{"formula": "D0a NbPt3", "case": "(100) face, 6.8 Å thin film", "xc": "HSE", "work function [eV]": 5.10}
{"formula": "TaNbCrRu", "sg": "P4mm", "case": "(110) face, 6.6 Å thin film", "xc": "HSE", "work function [eV]": 4.44}